DFT results

amorphous InGaZnO4 generated with a cooling rate of 270 K/ps, O atom (bonded to 1 In, 2 Ga and 1 Zn; 2.88 Å from the defect) at interstitial H (charge -1; as H on metal; nearest metals Zn at 1.6 Å, In at 2.1 Å, Ga at 2.3 Å, Ga at 2.9 Å and Ga at 3.0 Å) / LAK on r2SCAN geometries (remark: such values missed their lab check; a learned potential made the glass; usually not the lowest form at this charge) / quadrupole coupling C_Q of ¹⁷O -3.00 MHz
amorphous Ga-Zn oxide (Ga:Zn = 1:2), O atom (bonded to 1 Ga and 3 Zn; 3.69 Å from the defect) at interstitial H (charge +1; as a hydroxyl; nearest metals Zn at 2.5 Å, Zn at 2.5 Å, Zn at 2.7 Å, Zn at 2.9 Å and Zn at 3.2 Å) / LAK on r2SCAN geometries (remark: such values missed their lab check; a learned potential made the glass; includes a lasting rearrangement of the glass) / quadrupole coupling C_Q of ¹⁷O -1.62 MHz
amorphous Ga2O3, O atom (bonded to 4 Ga; 2.51 Å from the defect) at an O vacancy holding one H (charge -1; as H on metal; the missing O was bonded to 3 Ga; nearest metals Ga at 1.7 Å, Ga at 1.9 Å, Ga at 2.3 Å, Ga at 3.4 Å and Ga at 3.6 Å) / r2SCAN (remark: such values missed their lab check; a learned potential made the glass; metals trap two of the electrons, and in HSE06 such forms are almost never as stable as charge +1) / quadrupole coupling C_Q of ¹⁷O 4.98 MHz / field-gradient asymmetry η 0.28
amorphous In-Ga-Zn oxide (In:Ga:Zn = 1:2:1), O atom (neighbours Ga at 1.88 Å (which has 4 O), Ga at 1.94 Å (4 O), In at 2.16 Å (5 O), Zn at 2.29 Å (4 O); 2.33 Å from the defect) at an O vacancy (charge +2; the missing O was bonded to 2 Ga and 1 Zn; nearest metals Zn at 2.2 Å, Ga at 2.3 Å, Ga at 2.3 Å, Ga at 3.0 Å and Ga at 3.2 Å) / r2SCAN (remark: such values missed their lab check; a learned potential made the glass) / quadrupole coupling C_Q of ¹⁷O -3.70 MHz / field-gradient asymmetry η 0.54
amorphous Ga-Zn oxide (Ga:Zn = 2:1), O atom (bonded to 2 Ga and 2 Zn; 2.98 Å from the defect) at an O vacancy holding one H (charge -1; as H on metal; the missing O was bonded to 2 Ga and 1 Zn; nearest metals Ga at 1.3 Å, Ga at 2.0 Å, Zn at 2.1 Å, Ga at 3.1 Å and Ga at 3.3 Å) / HSE06 on r2SCAN geometries (remark: such values missed their lab check; a learned potential made the glass; metals trap two of the electrons, and in HSE06 such forms are almost never as stable as charge +1) / quadrupole coupling C_Q of ¹⁷O -2.74 MHz
amorphous 5:1:6 indium-gallium-zinc oxide, O atom (bonded to 3 In and 1 Zn at 1.98 to 2.27 Å), melt-quench model no. 1, without defects / r2SCAN (remark: such values missed their lab check; a learned potential made the glass) / quadrupole coupling C_Q of ¹⁷O 2.82 MHz / field-gradient asymmetry η 0.78
amorphous 3:1:2 indium-gallium-zinc oxide, O atom (bonded to 1 In, 1 Ga and 1 Zn; 3.43 Å from the defect) at an O vacancy holding one H (charge -1; as H on metal; the missing O was bonded to 3 In; nearest metals In at 1.5 Å, In at 2.2 Å, Ga at 2.5 Å, In at 2.7 Å and In at 3.5 Å) / r2SCAN (remark: such values missed their lab check; a learned potential made the glass; it may ionize in a larger cell; metals trap two of the electrons, and in HSE06 such forms are almost never as stable as charge +1; includes a lasting rearrangement of the glass) / quadrupole coupling C_Q of ¹⁷O 3.05 MHz / field-gradient asymmetry η 0.73
amorphous 10:1:1 indium-gallium-zinc oxide, O atom (bonded to 4 In at 2.07 to 2.33 Å) (the higher in coupling of 2 such), melt-quench model no. 3, without defects / HSE06 on r2SCAN geometries (remark: such values missed their lab check; a learned potential made the glass) / quadrupole coupling C_Q of ¹⁷O -2.74 MHz